First-principles data

crystal, system, theory, remark, "surface segregation energy from a substitutional site in bulk Mo, solute at its most stable site on either fracture surface (negative if bound) [eV]"
antimony at the [1-10] tilt Σ3 (111) symmetric coincidence-site-lattice grain boundary in BCC Mo, area per solute atom of 0.69 nm², DFT-r2SCAN, not checked against measurements, -3.23